DFT results

We ran ωB97X-D3(BJ) on the vapor-phase ligand metathesis of In(CH$_{3}$)$_{3}$ with SiH$_{2}$Cl$_{2}$ giving In(CH$_{3}$)$_{2}$Cl and SiH$_{2}$ClCH$_{3}$ and found that its In-Cl distance (new bond in the first product) is 2.36 Å, its In-Cl Mayer bond order (new bond in the first product) is 0.92, its Hirshfeld charge on the In in the first product is 0.62 e, its Si-C distance (new bond in the second product) is 1.86 Å, its Si-C Mayer bond order (new bond in the second product) is 1.13 and its Hirshfeld charge on the Si in the second product is 0.35 e.